Simulation summary

Q: What does r²SCAN give for an O atom (bonded to 1 In, 2 Ga and 1 Zn; 3.01 Å from the defect) at interstitial H (charge +1; as a hydroxyl; nearest metals Ga at 2.4 Å, Ga at 2.7 Å, Zn at 2.7 Å, Ga at 2.8 Å and Ga at 3.2 Å) in amorphous InGaZnO4 (remark: not checked against measurements; a learned potential made the glass; includes a lasting rearrangement of the glass; without the cell's charged background, about 0.2 eV higher per unit of positive charge; with the core hole its sign may differ)?
A: The initial-state O 1s core-level shift (CLS) from the mean O binding energy in the defect-free film is 0.61 eV and the initial-state oxygen 1s core-electron binding energy minus that of the same atom without the defect is 0.01 eV.

Task: estimate the transition-state theory on RPBE//r2SCAN+rVV10 result for the etch step (*O)3Si(OCH3) + HF(g) + H2O(g) → (*O)3SiF + CH3OH(g) + H2O(g) (HF replacing OCH3, with H2O as the proton's relay) on single-silanol-terminated (101) surface of α-cristobalite SiO2 with a hydroxyl density of 4.9 nm⁻² (1.63 nm² cell) (remark: r2SCAN+rVV10 missed its lab check on barriers).
Answer: log₁₀ of the surface reaction rate constant k (s⁻¹) from the adsorbed state at 25 °C -16.3, log₁₀ of the surface reaction rate constant k (s⁻¹) from the adsorbed state at 250 °C -4.7 and log₁₀ of the surface reaction rate constant k (s⁻¹) from the adsorbed state at 600 °C 1.4